Within DD-PBE0 on HSE06 geometries, platinum substituting for hafnium (PtHf) in HfO4Zr [Pc] (polar orthorhombic phase, Hf and Zr in alternate (001) planes, charge -3, spin 1/2, about C1 symmetry, nucleus: Pt with 3 O at 2.00 to 2.26 Å, 1 Zr at 2.77 Å and 1 Hf at 2.94 Å, part of the defect and with the most spin) (remark: transition-metal guests' couplings missed their lab check; this charge is never the stable one; much of the isotropic part may be the PAW potential's error; the orbital term is left out, and may be large) is found to have an isotropic ¹⁹⁵Pt hyperfine coupling a of 3314 MHz. Platinum substituting for aluminum (PtAl) in AlN (charge -2, spin 1/2, about C1 symmetry, nucleus: Pt with 3 N at 2.06 to 2.18 Å, part of the defect and with the most spin) was studied in r2SCAN on HSE06 geometries (remark: transition-metal guests' couplings missed their lab check; much of the isotropic part may be the PAW potential's error; the orbital term is left out, and may be large; in a test radical the isotropic part was over 25% off the all-electron value), where its isotropic ¹⁹⁵Pt hyperfine coupling a equals -589 MHz. Platinum substituting for magnesium (PtMg) in MgO (charge +1, spin 1/2, about D4h symmetry, nucleus: Pt with 6 O at 2.06 to 2.26 Å, part of the defect and with the most spin) was studied in DD-PBE0 on HSE06 geometries (remark: transition-metal guests' couplings missed their lab check; much of the isotropic part may be the PAW potential's error; the orbital term is left out, and may be large), where its isotropic ¹⁹⁵Pt hyperfine coupling a equals -272 MHz. Within HSE, platinum substituting for zirconium (PtZr) in baddeleyite (O2Zr) (charge -1, spin 1/2, about C1 symmetry, nucleus: Pt with 6 O at 1.98 to 2.29 Å, part of the defect and with the most spin) (remark: transition-metal guests' couplings missed their lab check; this charge is never the stable one; much of the isotropic part may be the PAW potential's error; the orbital term is left out, and may be large) is found to have an isotropic ¹⁹⁵Pt hyperfine coupling a of 332 MHz.